{"formula": "Li2MgBr4", "sg": "Cmmm", "case": "Bi substituting for Mg, 1 in 8", "xc": "PBEsol", "remark": "doubtful: differences from other cells or methods may come from unequal k-meshes, smearings or other settings", "largest atomic spin magnetic moment [μB]": 0.391}
{"formula": "V2CaO5", "sg": "Pmmn", "xc": "r2SCAN", "remark": "not the ground state", "largest atomic spin magnetic moment [μB]": 1.005}